Calculated properties

With PBEsol, we obtain for the (100) surface of NpOS (P4/nmm) (9.4 Å film) a largest spin moment on one atom of 2.861 μB.
With r2SCAN+D3(BJ), we obtain for S-site Cl (ClS) (site 7 of 9) in trigonal Hf3S9SeZr2 (P3m1) (1 out of 27) a lattice constant a of 3.654 Å, a lattice constant c of 29.52 Å, a mean distance from the doped site to its 3 nearest neighbours of 2.705 Å and a change in volume per atom of -0.125 %.